According to r2SCAN ΔSCF, a B dopant on a Mg site paired with a Sc dopant on a Mg site in magnesium oxide (charge +2, atom: B with 3 O at 1.40 to 1.41 Å and 3 Mg at 2.43 to 2.44 Å, part of the defect) (remark: such values missed their lab check, which had only other elements) has a core-level B 1s binding-energy shift (relative to B on Mg's site at charge +1) of 0.27 eV, an initial-state part of the B 1s shift (relative to B on Mg's site at charge +1) of 0.25 eV and a final-state (screening) part of the B 1s shift (relative to B on Mg's site at charge +1) of 0.02 eV.

According to r2SCAN+rVV10, Ce-doped polar orthorhombic ZrO2 (Pca2₁) with Ce on 6.25% of cation sites (in-plane cell vectors of the polar phase's (001) plane scaled by +3% biaxial strain, own orientation of lowest energy, one special quasi-random Zr30Ce2O64 cell) has a mean Bader charge of Ce of 2.42 e, a mean Bader charge of Zr of 2.69 e and a mean Bader charge of O of -1.34 e.

According to r2SCAN + T-matrix and Boltzmann transport, Mn on Hf's site in monoclinic HfO2 (P21/c) (charge -2, 5 unpaired electrons, no free-carrier scattering, 1e20 defects/cm³, averaged over directions) (remark: this method missed its lab check on dopants that give free carriers; the defect's scattering is probably a little low; leaves out scattering by the defect's spin or reorientation; the host's anharmonic force constants fit less well than usual) has a lattice thermal conductivity at 300 K (free paths limited by boundaries to 20 nm) of 4.90 W/(m K), a lattice thermal conductivity at 300 K (free paths limited by boundaries to 100 nm) of 7.42 W/(m K) and a lattice thermal conductivity at 300 K (free paths limited by boundaries to 1000 nm) of 10.2 W/(m K).

At the r2SCAN-D4/SMD//B3LYP-D4 level, the process HF + Al(NH2)2(NH3)(NHAl(NH2)2(NH3)) → AlF(NH2)2(NH3) + Al(NH2)3(NH3) in the aqueous phase (pure water as a continuum only, non-dissociated solutes at 1 mol/L) (remark: checked against only a few measurements; the continuum hydrates HF too weakly) shows a Gibbs energy of reaction at 25 °C of -115.0 kJ/mol.

According to DFT-PBEsol, the solute In on the (110) surface of W (Im-3m) (unreconstructed, with the step along [1-11], on the vicinal (5 4 -1) surface with terraces 11.6 Å wide, one In per 8.2 Å of step, with In as an adatom on the terrace) (remark: converged only to about 0.04 eV) has a change in the work function from the clean surface's of -0.23 eV.

At the harmonic transition-state theory on rev-vdW-DF2 level, RuCl2(CO)3* → RuCl2(CO)2* + CO* on RuAl(100) with Al termination and a CH3CH(CH2)CH3 precoverage of 1.9 per nm² (1.07 nm² surface supercell) (remark: this method missed its lab check on clean surfaces' barriers; it may split as it lands; may be too fast, as any rise to the separated fragments isn't counted) shows a log10 of the forward rate constant in s⁻¹ (200 °C) of 3.2, a log10 of the forward rate constant in s⁻¹ (300 °C) of 4.6 and a log10 of the forward rate constant in s⁻¹ (400 °C) of 5.6.

At the rev-vdW-DF2 level, the band of the Hf-Cl stretch of Cl bonded to Hf (the lower in wavenumber of 2 such; one mode per cell) at the reacting site after the step N-H* + HfCl4 → N-HfCl3* + HCl on Si(100)-(2×1) with coadsorbed NH2 and H (one pair per dimer, all NH2 along one edge of the dimer row) (1.2 nm² supercell) (remark: not checked against measurements; the product may have lower forms; less sure, as it couples to atoms that were held) shows an infrared intensity (per cell, field normal to the surface) of 0.1 km/mol.

According to optB88-vdW//rev-vdW-DF2, the elementary step SiClI* → SiI* + Cl* at the Co/Si-terminated (110) surface of CoSi2 (remark: not checked against measurements) has a reaction energy (each species adsorbed separately) of -0.17 eV.

At the DFT-r2SCAN level, an O atom (bonded to 2 In and 1 Zn at 1.93 to 2.14 Å) in amorphous InZnO_x (In/Zn = 5/1) (no defects, quench #3) (remark: such values missed their lab check; a learned potential made the glass) shows a quadrupole coupling C_Q of ¹⁷O of 4.54 MHz and a field-gradient asymmetry η of 0.81.

According to harmonic transition-state theory on r2SCAN+rVV10//rev-vdW-DF2, Ir(cyclo-CCHCHCHCH)(CO)2* → Ir(CO)2* + cyclo-CCHCHCHCH* on Ir(100) (remark: the same calculation in rev-vdW-DF2 missed its lab check on barriers; an adsorbate's ring lies on the surface, and has nearly left its metal) has a log10 of the forward rate constant in s⁻¹ (200 °C) of 4.8, a log10 of the forward rate constant in s⁻¹ (300 °C) of 6.3 and a log10 of the forward rate constant in s⁻¹ (400 °C) of 7.3.

At the DD-PBE0 on HSE06 geometries level, a W dopant on a Hf site paired with an Y dopant on a Hf site in HZO (Pc) (polar orthorhombic phase, Hf/Zr in alternating (001) planes, q = -1, S = 1, approx. C1 symmetry) shows a net spin on all the Hf atoms of 0.02 electrons, a net spin on all the O atoms of 0.42 electrons, a net spin on all the W atoms of 1.50 electrons, a net spin on all the Y atoms of 0.00 electrons and a net spin on all the Zr atoms of 0.06 electrons.

At the TASK level, vacant Ga site near the interface of pseudomorphic Al0.5Ga0.5N on GaN(0001) (1.6 Å into the GaN from interface 2 (N-face (000-1) GaN against Al0.5Ga0.5N), site bonded to 4 N) (remark: one site in one model; the defect moves or rebonds away from this site; a broken-symmetry spin state; the same calculation in HSE06 missed its lab check) shows an effective correlation energy U (charge +1) of 0.20 eV.

At the r2SCAN+rVV10 level, a 4-atom Mg cluster on β-Si3N4(10-10) with 4.5 NH2 and 4.5 NH per nm² (lowest heaped or upright form) shows a shortest Mg-Mg distance within the cluster of 2.93 Å, a shortest distance to a surface N atom of 2.16 Å, a net Bader charge on the cluster of 0.29 e, a net Hirshfeld spin moment on the cluster of 0.0 μB and an adhesion energy against the free cluster frozen in this shape (positive if bound) of 1.83 eV.

According to r2SCAN on r2SCAN+rVV10 geometries, a surface Zn atom (bonded to 3 O, and to Cl of the adsorbate; 0.1 Å above the adsorbate-free surface's top heavy atom) beside reacted SiMe3Cl (split into C3H9Si (on O) and Cl (on Zn)) on wurtzite (B4) ZnO with a bare (10-10) surface (coverage 0.75 × 10¹⁴ cm⁻²) (remark: other products may be lower) has a Bader charge of Zn (ground state) of 1.27 e and a Bader charge of Zn (with the core hole, counting its charge) of 1.83 e.

At the DFT-HSE06 level, Zn replacing Hf near the interface of an amorphous HfO2 layer on amorphous InGa3Zn2O8 (2.5 Å deep in the a-HfO2 layer measured from interface 2, bonded to 6 O) (remark: one site in one model; a metastable level; includes a wider rearrangement of the stack; involves a charge at which the stack's own anions bond to each other; this method missed its lab check) shows a transition level above valence band of amorphous InGa3Zn2O8 (+2/+1) of 1.72 eV, a transition level below conduction band of amorphous InGa3Zn2O8 (+2/+1) of 1.14 eV, a transition level above valence band of amorphous HfO2 (+2/+1) of 1.63 eV and a transition level below conduction band of amorphous HfO2 (+2/+1) of 3.92 eV.

At the RPBE//rev-vdW-DF2 level, the reaction Ru(CH2CHCHCH2)(PhEt)(g) + 4 CH3CH(CH3)OH(g) → Ru(s) + 4 CH3C(CH3)O(g) + 6 C2H4(g) (PhEt: ethylbenzene) (remark: this method missed its lab check, putting depositions too far uphill) shows an electronic reaction energy of 2.29 eV, a reaction free energy with each gas at 1 bar (200 °C) of -2.66 eV, a reaction free energy with each gas at 1 bar (300 °C) of -3.56 eV and a reaction free energy with each gas at 1 bar (400 °C) of -4.46 eV.

According to DFT-r2SCAN, an Al dopant on a Ti site paired with an Y dopant on a Ti site in anatase titanium dioxide (I4_1/amd) (charge 0, atom: Y with 6 O at 2.11 to 2.28 Å, part of the defect) has a Bader charge of Y (ground state) of 2.23 e.

At the HSE06-D3//r2SCAN+rVV10 level, Ti(NMe2)4 adsorbed on bare GaAs(110) (non-dissociative adsorption, θ = 0.74 nm⁻²) (remark: the same calculation in r2SCAN+rVV10 missed its lab check) shows an adsorption energy (negative if bound) of -1.76 eV.

At the HISS level, N on Ge's site with added H near the interface of pseudomorphic Si0.5Ge0.5 on Si(001) (3.1 angstroms inside the Si0.5Ge0.5 from interface 1) (remark: one site in one model; the passivant doesn't stay bonded at the defect; not checked against measurements) shows a passivation reaction energy (negative if exothermic) exchanging atoms with H2 molecules (Fermi level at mid-gap of Si0.5Ge0.5) of -0.45 eV.

According to harmonic transition-state theory on rev-vdW-DF2, the decomposition of adsorbed SiH3Cl to adsorbed SiH3 and adsorbed Cl on silicon-terminated C54 TiSi2(111) with 15.4 preadsorbed fluorine atoms per square nanometer (1.36 nm² surface supercell) (remark: this method missed its lab check on clean surfaces' barriers; the surface itself rearranges; the layer rearranges into a lower form than its reference; the layer has a lower arrangement that the search missed; the barrier may be too high, as the path starts above the reactants' lowest state; counts from the reactant's rearranged layer; the top may be too high, as its layer is in a higher form than the reactant's; may include a further rebuilding of the surface) has a log10 of the forward rate constant in s⁻¹ (200 °C) of -9.2, a log10 of the forward rate constant in s⁻¹ (300 °C) of -5.7 and a log10 of the forward rate constant in s⁻¹ (400 °C) of -3.3.

According to r2SCAN ΔSCF on r2SCAN+rVV10 geometries, an N atom (in a molecule with no bond to the surface; bonded to 2 C and Ta; one of 5 alike) of intact adsorbed Ta(NMe2)5 on α-cristobalite SiO2(101) with 4.9 single silanols per nm² (coverage 0.61 per nm²) (remark: its lab check passed, but had no case like this; at best metastable, as a reacted form is lower) has a core-level N 1s binding energy (from the vacuum level of the adsorbate-free surface, calibrated to one measured line) of 402.88 eV.

According to HISS, a Si dangling bond (backed by two Si and one Ge) with N in place of the Si near the interface of HfO2/SiO2 on Si0.5Ge0.5(001) strained to Si (0.6 Å below interface 1 on the Si0.5Ge0.5 side, top SiO2/Si0.5Ge0.5(001) interface) (remark: one site in one model; the same calculation in HSE06 missed its lab check) has a transition level above valence band of Si0.5Ge0.5 (0/-1) of 0.94 eV.

According to DFT-r2SCAN, Zn2SnO4 (P4122) doped with Mo on 3.12% of the Zn sites (7.7×10²⁰ cm⁻³) (periodically repeated neutral dopants, site with 6 O neighbors, r2SCAN lattice constants of the pristine host, no SOC) (remark: the same calculation in HSE06 missed its lab check) has an optical effective mass along c (undoped host with as many electrons in rigid bands) of 0.403 m_e and an optical effective mass perpendicular to c (undoped host with as many electrons in rigid bands) of 0.397 m_e.

According to LAK on r2SCAN geometries, an O atom (bonded to 1 Ga and 3 Zn; 2.97 Å from the defect) at interstitial H (charge -1; as H on metal; nearest metals Zn at 1.6 Å, Zn at 1.7 Å, Zn at 2.4 Å, Zn at 2.4 Å and Zn at 3.0 Å) in amorphous Ga-Zn oxide (Ga:Zn = 1:5) (remark: such values missed their lab check; a learned potential made the glass; usually not the lowest form at this charge) has a quadrupole coupling C_Q of ¹⁷O of -2.52 MHz.